| crystal | symmetry | method | volume [Å³/atom] |
|---|---|---|---|
| AgSrBa | #61 | r2SCAN meta-GGA | 42.8 |